First-principles data

## Hf3Mn8V in P3m1, No. 156
r²SCAN results
shear modulus μ: 92 GPa
E-modulus: 204 GPa

## Ga3AlP4 in P-43m, Tl on Ga's site
the study of a defect (r²SCAN, against HSE06's band edges) results
formation energy of the defect with the Fermi level at mid-gap, under growth conditions that favour it: 0.65 eV